Simulation summary

- NiSi2 (space group Fm-3m), Ga migration by the vacancy mechanism, on Si's site, paired with a vacancy of Si: optB86b-vdW on r2SCAN geometries (remark: not checked against measurements; an upper bound; activation energies built on it missed their lab check) 3D migration barrier 1.16 eV, peak energy of the highest impurity–vacancy exchange step, measured from the most strongly bound impurity–vacancy pair 0.61 eV
- diffusion of the pair of substitutional In and a vacancy on Al sites along the Σ5 (210)[001] symmetric tilt grain boundary in L12 Al3Sc: RPBE (remark: not checked against measurements) migration energy barrier in the [001] direction 0.97 eV, migration energy barrier in the [1-20] direction 1.00 eV, minimum migration barrier over directions, relative to the bulk value -0.01 eV, migration barrier in the easiest direction minus the bulk's, plus the segregation energy -1.18 eV
- diffusion of the pair of substitutional P and a vacancy on Ni sites in bulk MnP-type NiSi: RPBE (remark: not checked against measurements; the defect's lowest form includes an antisite, and might come apart) diffusion barrier 2.04 eV
- hexagonal MoC (space group P-6m2), vacancy-mediated migration of W, substituting for Mo, as a complex with a vacant Mo site: PBEsol on r2SCAN geometries (remark: not checked against measurements; activation energies built on it missed their lab check) barrier to migration parallel to the (001) plane 3.52 eV, upper bound on the migration barrier for three-dimensional diffusion 3.56 eV, peak energy of the highest impurity–vacancy exchange step, measured from the most strongly bound impurity–vacancy pair 3.52 eV
- diffusion of the pair of substitutional Al and a vacancy on Hf sites along the (100) twin boundary in monoclinic HfO2, defect charge -5: r2SCAN meta-GGA (remark: this method missed its lab check; no finite-size charge correction) migration energy barrier in the [010] direction 3.43 eV, migration energy barrier in the [001] direction 3.05 eV, minimum migration barrier over directions, relative to the bulk value -0.11 eV
- HfN (space group Fm-3m), Sb migration by the vacancy mechanism, on N's site, paired with a vacancy of N: RPBE on r2SCAN geometries (remark: not checked against measurements; activation energies built on it missed their lab check) 3D migration barrier 2.93 eV, peak energy of the highest impurity–vacancy exchange step, measured from the most strongly bound impurity–vacancy pair 2.93 eV
- cubic AuAl2 (space group Fm-3m), vacancy-mediated migration of Y, substituting for Al, as a complex with a vacant Al site: PBEsol on r2SCAN geometries (remark: not checked against measurements; activation energies built on it missed their lab check) 3D migration barrier 1.08 eV, peak energy of the highest impurity–vacancy exchange step, measured from the most strongly bound impurity–vacancy pair 0.04 eV
- orthorhombic Si2N2O (space group Cmc21), interstitial Cl (Cl_i) diffusion, path: the lowest for long-range travel along one line, charge +1: HSE06 hybrid DFT (remark: not checked against measurements) activation energy for migration 0.81 eV, volume of migration, defined as +∂Em/∂p -0.5 Å³, rate of change of the diffusion barrier with equibiaxial tensile strain in the (001) plane -48 meV/%, strain derivative of the migration barrier for uniaxial stress along [100] (tensile strain positive) 0 meV/%